Calculated properties

According to HISS+SOC, the In₂PSb (010) surface [Cm] (8.8 Å thick film) has a calculated energy gap of 1.73 eV.
According to LDA, the intermetallic MgAgCu₂ (100) surface [I4/mmm] (9.6 Å thick film) has a DOS within ~0.2 eV of E_F of 0.422 states/eV per atom.
At the r2SCAN+D3(BJ)-ATM level, a (100) slab of potassium cuprate(III) [Cmcm] (11.2 Å thick film) shows a γ_surf of 0.38 J m⁻².
According to LDA, a neutral Al-on-Ga antisite (site 1 of 5) in Ga5AlAs5Sb [Pm] (24-atom cell) has a calculated HOMO-LUMO gap of 0.148 eV.
At the r2SCAN level, a cadmium substitutional on silver (Cd_Ag) (4-fold site) in intermetallic Sr₂Ag₃ZnAl₄ [C222] (substitution level 1/9) shows a substitution energy of 0.06 eV.
According to optB88-vdW, the intermetallic Pt₃Sn₄ (110) surface [C2/m] (8.0 Å thick film) has a DOS within ~0.2 eV of E_F of 0.526 states/eV per atom.
At the r2SCAN level, a neutral Zr vacancy (13-fold site) in Sc3ZrO [Cm] (30-atom cell) shows an average outward breathing displacement of the defect's nearest neighbours of 0.100 Å and a maximum host-atom displacement of 0.161 Å.
At the PBEsol level, Cs3RbSc4S8 [R3m] shows a formation energy from the elements of -1.76 eV/atom.
At the PBEsol level, PdNi2 [Immm] shows an a of 2.609 Å, a length of lattice vector b of 3.518 Å, a lattice constant c of 7.776 Å, a density of 10.41 g/cm^3, an average distance from each atom to its closest neighbor of 2.512 Å and a shortest interatomic contact of 2.497 Å.
At the r2SCAN level, the (001) surface of Ta2NiSi2 [C2/m] (8.0 Å film) shows a DOS within ~0.2 eV of E_F of 0.479 states/eV per atom.
At the r2SCAN+rVV10 level, a neutral vacant rubidium site (Va_Rb) (7-fold site) in Rb₂FeI₄ (rubidium iron iodide) [P2₁] (supercell size: 28 atoms) shows a total spin moment per cell of 17 Bohr magnetons and a maximum spin magnetic moment on a single atom of 3.667 Bohr magnetons.
According to r2SCAN, the (11-20) surface of LaNiSb [P63/mmc] (6.5 Å film) has an ionization potential (IP) of 3.64 eV.
At the PBEsol level, intermetallic Sr₂Ir₂Sn [C2/c] shows a Debye temperature Θ_D from the average sound velocity of 226.0 K.
According to r2SCAN, intermetallic Zr₃In₂Al [P4/mmm] has a volume per atom of 21.0 Å³/atom.
At the PBEsol level, neutral helium at an interstitial site (Heᵢ) in GaAsS₃Se [P1] (36-atom host supercell, chemical potentials taken from the elemental phases) shows an E_form of 0.55 eV.
According to WC, a fluorine substitutional on oxygen (F_O) (6-fold site) in BaTi₂Nb₂O₆ (barium titanium niobium oxide) [Cmmm] (substitution level 1/18) (remark: doubtful: it includes the strain energy of another functional's geometry) has a substitution energy of -0.31 eV.